Ag2Cu2OS [No. 35] (uniaxial strain ε = -1% along [100]) was studied in SevenNet-l3i5 (machine-learned potential) (remark: doubtful: it relaxed to a cell whose proportions differ from the given one's by over 8%), where its energy relative to the unstrained cell equals 0.120 meV/atom and its uniaxial stress, positive in tension equals -0.193 GPa. Within PET-MAD-S 1.6 (machine-learned potential), face-centered tetragonal In (under biaxial strain of +3.6% in the (001) plane) is found to have an energy relative to the unstrained cell of 5.177 meV/atom and a mean in-plane stress, positive in tension of 0.835 GPa. A sheet of GaS (+1.5% uniaxial strain in its plane, at right angles to a shortest lattice vector) was studied in DFT (PBE), where its energy relative to the unstrained cell equals 1.379 meV/atom and its uniaxial stress, positive in tension equals 1.128 N/m. Within PBE+D3(BJ), InAl3N4 [Cm] (+0.5% uniaxial strain along [001]) is found to have an energy relative to the unstrained cell of 0.229 meV/atom and a uniaxial stress, positive in tension of 1.258 GPa. FeB-type TiSi [Pnma] (+3.6% biaxial strain in the (001) plane, other dimensions held) was studied in DFT (PBEsol), where its energy relative to the unstrained cell equals 39.17 meV/atom and its mean in-plane stress, positive in tension equals 11.31 GPa. Within GFN1-xTB (tight binding), GeSi [No. 187] (uniaxial strain ε = +1% along [11-20]) is found to have an energy relative to the unstrained cell of 0.787 meV/atom and a uniaxial stress, positive in tension of 1.059 GPa. CuLiO2 [No. 156] (under +5.4% shear between [11-20] and [0001]) was studied in PET-OMat-S (machine-learned potential), where its energy relative to the unstrained cell equals 1.062 meV/atom and its shear stress equals 0.597 GPa. Within DFT (PBE), MgZnO2 [R3m] (+2% biaxial strain in the (0001) plane) is found to have an energy relative to the unstrained cell of 7.185 meV/atom and a mean in-plane stress, positive in tension of 4.700 GPa. Within DFT (PBEsol), Mg2O5Zn3 [No. 44] (under biaxial strain of +3.6% in the (010) plane) is found to have an energy relative to the unstrained cell of 21.14 meV/atom and a mean in-plane stress, positive in tension of 8.059 GPa. Within PET-MAD-S 1.6 (machine-learned potential), CoPd3Si4 [No. 6] (under biaxial strain of +2.4% in the (001) plane, other dimensions fixed) is found to have an energy relative to the unstrained cell of 16.69 meV/atom and a mean in-plane stress, positive in tension of 7.570 GPa. Within rigid-ion Morse (force field), a nanosheet of NiO (uniaxial strain εyy = +1.6%, y in-plane and ⊥ shortest lattice vector) is found to have an energy relative to the unstrained cell of 3.788 meV/atom and a uniaxial stress, positive in tension of 1.874 N/m. Cd6S3Se2Te [No. 8] (uniaxial strain ε = +1% along [100]) was studied in DFT-LDA, where its energy relative to the unstrained cell equals 0.342 meV/atom and its uniaxial stress, positive in tension equals 0.483 GPa. Fe3O6Ti [No. 146] (under biaxial strain of +2% in the (0001) plane, other dimensions fixed) was studied in SevenNet-0 (machine-learned potential), where its energy relative to the unstrained cell equals 9.233 meV/atom and its mean in-plane stress, positive in tension equals 6.902 GPa. GeSi7 [No. 215] (under biaxial strain of -2.4% in the (001) plane) was studied in r2SCAN meta-GGA, where its energy relative to the unstrained cell equals 13.93 meV/atom and its mean in-plane stress, positive in tension equals -4.663 GPa. Within PET-MAD-S 1.6 (machine-learned potential), AuGaSc [No. 186] (under biaxial strain of +0.8% in the (0001) plane) is found to have an energy relative to the unstrained cell of 1.342 meV/atom and a mean in-plane stress, positive in tension of 1.441 GPa. AlGaN2 [No. 123] (uniaxial strain ε = +1% along [110]) was studied in PBE+D3, where its energy relative to the unstrained cell equals 0.765 meV/atom and its uniaxial stress, positive in tension equals 2.677 GPa. BaIrO4Sr [No. 107] (under biaxial strain of -2% in the (001) plane) was studied in SevenNet-0 (machine-learned potential), where its energy relative to the unstrained cell equals 7.430 meV/atom and its mean in-plane stress, positive in tension equals -4.252 GPa. Fe5O8Zn [No. 216] (uniaxial strain ε = -2.4% along [110]) was studied in PET-OMat-S (machine-learned potential), where its energy relative to the unstrained cell equals 3.627 meV/atom and its uniaxial stress, positive in tension equals -4.296 GPa. Within DFT (PBEsol), GaLuO3 [No. 156] (under biaxial strain of -3.6% in the (0001) plane, other dimensions fixed) is found to have an energy relative to the unstrained cell of 45.33 meV/atom. Within DFT (PBE), a nanosheet of Sb2Se3 (strained -2% along both in-plane axes) is found to have an energy relative to the unstrained cell of 3.163 meV/atom and a mean in-plane stress, positive in tension of -0.590 N/m. Al3CdGaO8Zn [No. 160] (under biaxial strain of +0.75% in the (0001) plane) was studied in MACE-MPA-0 (machine-learned potential), where its energy relative to the unstrained cell equals 1.280 meV/atom and its mean in-plane stress, positive in tension equals 2.515 GPa. Within WC, AlO4Ta [No. 65] (under +1.8% shear between [100] and [001]) is found to have an energy relative to the unstrained cell of 1.205 meV/atom and a shear stress of 2.073 GPa. Within r2SCAN meta-GGA, Ge3NbSi3W2 [No. 107] (under biaxial strain of +1% in the (100) plane) (remark: doubtful) is found to have an energy relative to the unstrained cell of 2.896 meV/atom. O6Si2Sn [No. 5] (uniaxial strain ε = -1% along [100]) was studied in rigid-ion Morse (force field) (remark: doubtful: it relaxed to a cell whose proportions differ from the given one's by over 8%), where its energy relative to the unstrained cell equals 0.218 meV/atom and its uniaxial stress, positive in tension equals -0.407 GPa.